DFT results

DFT (r2SCAN) predicts that Ti₃Rh₂Sn₃ in P-62m has a colour CIELAB (L*) of 78, a colour CIELAB (a*) of -1, a colour CIELAB (b*) of 4 and a colour CIELAB (C*) of 4.